Computed values

We ran HSE06 on a Si vacancy with N in place of C beside it near the interface of SiO2 on the polar faces of 4H-SiC (3.2 Å into the 4H-SiC from interface 1, the Si face, (0001), of 4H-SiC against SiO2) (remark: one site in one model) and found that its net spin moment (charge state -3) is 0.00 μB.